DFT results

SrZr2Pt2 (I4/mmm) by HSE06 (remark: doubtful: it includes the strain energy of another functional's geometry) → formation energy per atom -0.89 eV atom⁻¹
TaNbN (P31m, #157) by rSCAN → electronic density of states near the Fermi level (within about 0.2 eV) 0.352 states/eV per atom
SnVAsO₆ (P312, #149) by PBEsol (remark: not the ground state) → electronic density of states near the Fermi level (within about 0.2 eV) 0.428 states/eV per atom, spin polarization P close to the Fermi level 79.32 %, Voigt–Reuss–Hill shear modulus 92.84 GPa, E_Hill 232.4 GPa, C11 329.5 GPa, C12 135.4 GPa
NaGeAs (R3m, #160) by N12 (remark: doubtful) → ε(0) 16.4